| Compound | Case | Method | Fe–P distance [Å] |
|---|---|---|---|
| gaseous Fe(PF3)⁺ | quartet, cation of: (trifluorophosphine)iron | ωB97X-D3(BJ) | 2.253 |
| gaseous Fe(PF3)⁻ | quartet, anion of: (trifluorophosphine)iron | ωB97X-D3(BJ) | 2.073 |